Simulation summary

We ran r2SCAN+U on Zn2V4O9 [P-1, triclinic] and found that its cell volume per atom is 10 Å³/atom.